First-principles data

We ran RPBE//rev-vdW-DF2 on Ru(acac)2 → Ru(acac) + acac (all species adsorbed on Ru(10-11)) (acac: acetylacetonate) (remark: this method puts whole depositions too far uphill; close to its periodic image, so may depend on the cell's size) and found that its ΔE_rxn (species adsorbed separately) is -0.77 eV. We ran PBEsol on r2SCAN geometries on substitutional Si on the Ta site in amorphous Ta50Si20N30 (mean of the per-site values) (remark: not checked against measurements; a learned potential made the glass) and found that its substitutional energy with respect to bulk silicon and bulk tantalum is 1.45 eV.